DFT results

crystal  symmetry  functional  result
BiAlO3  R3m  HSE06 hybrid DFT  calculated electronic band gap 4.04 eV
ordered Ba<sub>0.75</sub>Ca<sub>0.25</sub>F<sub>2</sub>  I4/mmm, tetragonal  r2SCAN meta-GGA  average volume per atom 18.1 Å³/atom
LaPt2Al3  C2/m  r2SCAN meta-GGA  calculated band gap including spin-orbit coupling 0.00 eV
Rb2Hg2UBr6  C2/m  r²SCAN+rVV10  net spin moment 0.00 μB per atom